Simulation summary

chalcopyrite AlCuS2 by revPBE+D3(BJ) → CBM effective mass 0.21 mₑ [lab value: electron mass 0.12 m_e (single crystal, exciton reflectivity analysis)]
GeBiSbTe4 (R-3m), +2% uniaxial strain along [1-100], other dimensions held by r²SCAN+rVV10 → CBM effective mass 0.17 mₑ
GeSe, isolated sheet by PBE → CBM effective mass 0.09 mₑ
rhombohedral PtNa2O6 (No. 148) by PBE (remark: doubtful) → CBM effective mass 0.97 mₑ